GaAlIn2PAs3 (Pmm2) by hybrid DFT (HSE06) → alloy formation enthalpy from the Pmm2 parent compounds GaAl3PAs3 and GaIn3PAs3 9.950 meV atom⁻¹